First-principles data

With r2SCAN, we obtain for FrCOF₃ in P2₁/c, monoclinic a Bader volume averaged over Fr sites of 41.6 Å³, a Bader volume averaged over C sites of 2.2 Å³, a Bader volume averaged over O sites of 18.2 Å³ and a Bader volume averaged over F sites of 16.4 Å³.

With r2SCAN, we obtain for Mg6Rh in Cmcm a Bader volume averaged over Mg sites of 11.0 Å³ and a Bader volume averaged over Rh sites of 64.1 Å³.

Calculations on CoGa₃ in P4₂/mnm, tetragonal with r2SCAN yield a Bader volume averaged over Co sites of 12.9 Å³ and a Bader volume averaged over Ga sites of 16.1 Å³.

Calculations on Y2(CO3)3 in I213 with r2SCAN yield a Bader volume averaged over Y sites of 12.5 Å³, a Bader volume averaged over C sites of 3.3 Å³ and a Bader volume averaged over O sites of 15.3 Å³.